Calculations on a surface Ru atom (bonded to O and 9 Ru, and to F of the adsorbate; 1.1 Å below the adsorbate-free surface's top heavy atom) beside reacted SF6 (split into F3S (with no bond to the surface) and 3 × F (on Ru)) on Ru(0001) surface with a 1/4 ML p(2×2) oxygen adlayer in hcp hollow sites (coverage 0.99 per nm²) with RPBE ΔSCF on r2SCAN+rVV10 geometries (remark: its lab check passed, but had no case like this; other products may be lower) yield a Ru 3d5/2 binding energy (referenced to the Fermi level, calibrated to one measured line) of 280.18 eV and a ruthenium 3d5/2 core-electron binding energy shift (ΔCEBE) from the same level in the substrate of 0.19 eV.